DFT results

At the r2SCAN meta-GGA level, SrLaZn2Si2 [C2/m, monoclinic] shows a lattice constant a of 7.333 Å, a lattice constant b of 4.237 Å, a lattice constant c of 8.954 Å, a density of 4.936 g/cm³, a mean distance to the nearest neighbour of 2.730 Å and a mean distance from Sr to its 12 nearest neighbours of 3.387 Å.
At the r2SCAN meta-GGA level, TaPtAl [F-43m] shows a lowest optical phonon at the zone centre (negative if imaginary) of 181.9 cm⁻¹, a mean lattice thermal conductivity at 300 K of 56.94 W/(m K) and a mean lattice thermal conductivity at 300 K with a single isotope of each element of 57.71 W/(m K).
According to DFT (PBEsol), ordered Mg0.5Zn0.5Pd [P4/mmm, tetragonal] has a density of states within about 0.2 eV of the Fermi level of 0.234 states/eV per atom, a mean Fermi velocity of 10.14 10⁵ m/s, a shear modulus (Hill average) of 48.96 GPa, a Young's modulus (Hill average) of 130.4 GPa, an elastic constant C11 of 196.4 GPa and an elastic constant C12 of 79.34 GPa.
At the r2SCAN meta-GGA level, HP-bismuth oxide (-1.6% biaxial strain in the (0001) plane) shows a lattice constant a of 7.678 Å, a lattice constant c of 6.106 Å, a density of 9.927 g/cm³, a mean distance to the nearest neighbour of 2.124 Å, a shortest distance from O to its first shell of neighbours of 2.119 Å and a longest distance from O to its first shell of neighbours of 2.429 Å. In experiments on unstrained Bi2O3 (bismite, P21/c), the density is 9.37 g/cm³.
According to r2SCAN meta-GGA, ordered MoSe1.75S0.25 [Cm, monoclinic] has a calculated band gap of 0.00 eV.
According to DFT (PBEsol), Nb2CdC [P6_3/mmc, hexagonal] (remark: without LO-TO splitting) has a highest zone-center phonon of 670 cm-1.
According to r²SCAN+rVV10, Mo2S2SeTe [P3m1] has a volume of 20.4 Å³/atom.
At the DFT (PBEsol) level, CdPb3Se3Te [R3m, rhombohedral] shows a hole mass (harmonic mean over directions) of 0.467 m_e, a shear modulus (Hill average) of 9.96 GPa, a Young's modulus (Hill average) of 26.57 GPa, an elastic constant C11 of 64.43 GPa and an elastic constant C12 of 46.97 GPa.
At the r2SCAN meta-GGA level, Cs2SbOF5 [I4mm, tetragonal] shows an electron effective mass of 0.77 m_e.
According to TPSS, ordered Ga0.625Al0.375As [Amm2, orthorhombic] has a calculated band gap of 1.11 eV.
According to SCAN, Ta4SbC2As [P-6m2, hexagonal] has a formation energy of -0.46 eV/atom.
According to PET-OMAD-S (machine-learned potential), HgTl [Pm-3m, cubic] has a bulk modulus of 32 GPa.
At the rVV10 level, TlTeH [P-1] (+1.6% biaxial strain in the (100) plane) shows a longest distance from H to its first shell of neighbours of 0.753 Å.
At the HSE06 hybrid DFT level, Sc2TiB6 [P6/mmm, hexagonal] shows a calculated band gap of 0.00 eV.
According to rVV10, GeSnS3Se [Pm] (remark: doubtful: the gap is so narrow that the bands may be inverted) has an electron effective mass of 0.33 m_e.
According to optB86b-vdW, AgZnInSe3 [Cm, monoclinic] has a calculated band gap of 0.00 eV.